Simulation summary

Crystal & Case & Theory & Remark & Result \\
\hline
dissociation step *CCCCC → *CCCC + *C on the (101̄5) facet of Ru & - & harmonic transition-state theory on optB88-vdW//rev-vdW-DF2 & the same calculation in rev-vdW-DF2 missed its lab check on barriers & log10 kf(200 °C) in s⁻¹ 1.6; log10 kf(300 °C) in s⁻¹ 3.6; log10 kf(400 °C) in s⁻¹ 5.0; log10(k_rev/s⁻¹) at 300 °C, per site at unit coverages -1.4 \\
dissociation of adsorbed BF into adsorbed B and F on Mo(111) & - & harmonic transition-state theory on optB88-vdW//rev-vdW-DF2 & the same calculation in rev-vdW-DF2 missed its lab check on barriers & log10 kf(200 °C) in s⁻¹ 5.2; log10 kf(300 °C) in s⁻¹ 6.4; log10 kf(400 °C) in s⁻¹ 7.3; log10(k_rev/s⁻¹) at 300 °C, per site at unit coverages 5.0 \\
cyclo[CCHCHCHCH]* → CHCHCHCHC* on Rh(111) & - & harmonic transition-state theory on optB88-vdW//rev-vdW-DF2 & the same calculation in rev-vdW-DF2 missed its lab check on barriers & log10 kf(200 °C) in s⁻¹ 3.8; log10 kf(300 °C) in s⁻¹ 5.4; log10 kf(400 °C) in s⁻¹ 6.5; log10 kb(300 °C) in s⁻¹, backward reaction 1.0 \\
SiF₂I₂(ads) → SiF₂I(ads) + I(ads) on Si-terminated C54-phase TiSi₂(111) & - & harmonic transition-state theory on rev-vdW-DF2 & this method missed its lab check on barriers & log10 kf(200 °C) in s⁻¹ 10.9; log10 kf(300 °C) in s⁻¹ 11.2; log10 kf(400 °C) in s⁻¹ 11.4; log10(k_rev/s⁻¹) at 300 °C, per site at unit coverages 1.1; log10 of the reaction probability per incident gas molecule at 300 °C -2.2 \\
the reaction Al(CH3CH(CH2)CH3)Br* → Al(CH3CH(CH2)CH3)* + Br* on Al-terminated γ-TiAl(110) & - & harmonic transition-state theory on optB88-vdW//rev-vdW-DF2 & the same calculation in rev-vdW-DF2 missed its lab check on barriers & log10 kf(200 °C) in s⁻¹ 11.2; log10 kf(300 °C) in s⁻¹ 11.4; log10 kf(400 °C) in s⁻¹ 11.5; log10(k_rev/s⁻¹) at 300 °C, per site at unit coverages 12.1 \\
CF₃C(O)CC(CF₃)O* → CC(CF₃)O* + CF₃CO* on Ir(111) & - & harmonic transition-state theory on r2SCAN+rVV10//rev-vdW-DF2 & the same calculation in rev-vdW-DF2 missed its lab check on barriers & log10 kf(200 °C) in s⁻¹ 7.4; log10 kf(300 °C) in s⁻¹ 8.3; log10 kf(400 °C) in s⁻¹ 9.0; log10(k_rev/s⁻¹) at 300 °C, per site at unit coverages 5.1 \\
dissociation step Al(L)Cl* → Al(L)* + Cl* (L = N,N'-dimethylacetamidinate) on the Al/Co-terminated CoAl(110) slab & Me-amd: N,N'-dimethylacetamidinate & harmonic transition-state theory on r2SCAN+rVV10//rev-vdW-DF2 & the same calculation in rev-vdW-DF2 missed its lab check on barriers; the slab's lower magnetic state isn't used & log10 kf(200 °C) in s⁻¹ 11.1; log10 kf(300 °C) in s⁻¹ 11.4; log10 kf(400 °C) in s⁻¹ 11.6; log10(k_rev/s⁻¹) at 300 °C, per site at unit coverages 9.5 \\
the reaction Ti(Cp)* + H* → Ti* + CpH* on Al-terminated Al3Ti(110) & - & harmonic transition-state theory on rev-vdW-DF2 & this method missed its lab check on barriers; the saddle is only one stage's, and another may be higher; DFT didn't follow the whole path & log₁₀(k1/s⁻¹), forward step, per site with θ = 1 for each adsorbed reactant, T = 200 °C -18.7; log₁₀(k1/s⁻¹), forward step, per site with θ = 1 for each adsorbed reactant, T = 300 °C -13.3; log₁₀(k1/s⁻¹), forward step, per site with θ = 1 for each adsorbed reactant, T = 400 °C -9.5; log10(k_rev/s⁻¹) at 300 °C, per site at unit coverages 6.5 \\